Simulation summary

We ran one-shot HSE06 on r2SCAN+rVV10 orbitals and geometries on a free-standing (111) slab of polar orthorhombic (Pca21) ZrO2 with 6 cation layers (P along c, 1 × (+OH⁻ positive face, +H⁺ negative face), 2 Gd-for-Zr substitution and 1 V_O per 46 Å² surface cell, dopants in the first cation layer at the P-head face) (remark: not checked against measurements; includes a lasting rearrangement of the host) and found that its E_sol vs. Gd2O3 (bixbyite, consumed) and ZrO2 (monoclinic, released) is -0.935 eV per Gd.